DFT results

Crystal; Method; Remark; Surface stress change Δτ [N/m]
two-thirds H-terminated, one-third As-terminated Si(111) surface held at −1% strain; LDA; counted from the hydrogen-terminated face; 1.18